Computed values

HfGeO4 (Cmmm), Al substituting for Ge, 1 in 4 / AM05 (remark: doubtful: it includes the strain energy of another functional's geometry) / substitution energy -1.59 eV
NbLiO2 (P63/mmc), F substitutional on O (FO), 1/16 substitution / PBEsol / substitution energy 2.06 eV
Nb5TaN6 (Pmm2), O substitutional on N (ON) (site 4 of 4), 1/12 substitution / PBEsol (remark: doubtful) / substitution energy -0.90 eV
AlInP2 (P-4m2), Ga substitutional on Al (GaAl), 1/8 substitution / PBE / substitution energy 0.45 eV